* Bi3 In4 Mg1 (P-1, #2): r²SCAN+rVV10 mean net atomic charge of Mg from Bader analysis 1.47 e, mean net atomic charge of In from Bader analysis 0.06 e, mean net atomic charge of Bi from Bader analysis -0.57 e
* Mn7 O48 P12 W1 (P1, #1): r²SCAN+U mean net atomic charge of Mn from Bader analysis 2.17 e, mean net atomic charge of W from Bader analysis 3.36 e, mean net atomic charge of P from Bader analysis 3.90 e, mean net atomic charge of O from Bader analysis -1.36 e
* Cu4 Ni1 Rh1 (P4/mmm, #123): r2SCAN mean net atomic charge of Ni from Bader analysis -0.05 e, mean net atomic charge of Rh from Bader analysis -0.20 e, mean net atomic charge of Cu from Bader analysis 0.06 e
* BaMg2InSi (I4mm): r2SCAN mean net atomic charge of Ba from Bader analysis 1.21 e, mean net atomic charge of Mg from Bader analysis 1.40 e, mean net atomic charge of In from Bader analysis -1.81 e, mean net atomic charge of Si from Bader analysis -2.20 e
* Al1 Ga1 Rb2 S4 (Fddd, #70): r²SCAN+rVV10 mean net atomic charge of Rb from Bader analysis 0.85 e, mean net atomic charge of Ga from Bader analysis 1.29 e, mean net atomic charge of Al from Bader analysis 2.35 e, mean net atomic charge of S from Bader analysis -1.33 e
* Ca1 H3 K1 (Pnma, #62): r2SCAN mean net atomic charge of K from Bader analysis 0.81 e, mean net atomic charge of Ca from Bader analysis 1.50 e, mean net atomic charge of H from Bader analysis -0.77 e
* Cr1 Ga1 Mn2 (P4/mmm, #123): r2SCAN mean net atomic charge of Mn from Bader analysis 0.16 e, mean net atomic charge of Cr from Bader analysis 0.26 e, mean net atomic charge of Ga from Bader analysis -0.58 e
* Ca2 Mg1 S4 Sc1 (P2/m, #10): r2SCAN mean net atomic charge of Ca from Bader analysis 1.45 e, mean net atomic charge of Mg from Bader analysis 1.71 e, mean net atomic charge of Sc from Bader analysis 1.73 e, mean net atomic charge of S from Bader analysis -1.59 e